First-principles data

α-WO₃ [No. 130], +1.5% uniaxial strain parallel to [001] | PBEsol (remark: doubtful) | electron effective mass 0.26 m_0; vs expt.: unstrained WO3 (P21/c): electron mass = 0.9 m_e (298 K, approximate value)
Pb₄H₆Cl₁₀Si₄ [No. 2], 3 GPa | GLLB-SC | electron effective mass 0.69 m_0
cubic BAs [F-43m] | r2SCAN | electron effective mass 0.29 m_0
C₁₄H₁₀P₄ [No. 2] | TASK | electron effective mass 1.21 m_0
Sr3Ti2O7 [Imm2], on the lattice of Ca3Ti2O7 | PBEsol (remark: doubtful) | electron effective mass 0.56 m_0
In₃Al₃P₄As₂ [No. 156], (0001)-plane biaxial strain: +3% | PBEsol+D3 | electron effective mass 0.08 m_0
Ba2TiGeO6 [P4/mmm] | PBEsol | electron effective mass 0.39 m_0
Cs₂SiS₃ [No. 12] | HSE06 | electron effective mass 1.38 m_0